Simulation summary

With r2SCAN meta-GGA, we obtain for Y$_6$AgAl$_5$ (space group Cmmm) a plasma frequency of 2.79 eV, a rms Fermi velocity of 3.96 ×10⁵ m/s, a resistivity times mean free path of 26.4 ×10⁻¹⁶ Ω m², a lowest plasma frequency of 2.71 eV, a highest plasma frequency of 2.86 eV and a resistivity times mean free path along best axis of 24.9 ×10⁻¹⁶ Ω m².
With r2SCAN meta-GGA, we obtain for MgGa2Al3 (space group C2/m) a plasma frequency of 8.35 eV, a rms Fermi velocity of 11.3 ×10⁵ m/s, a resistivity times mean free path of 8.63 ×10⁻¹⁶ Ω m², a lowest plasma frequency of 7.89 eV, a highest plasma frequency of 8.85 eV and a resistivity times mean free path along best axis of 7.82 ×10⁻¹⁶ Ω m².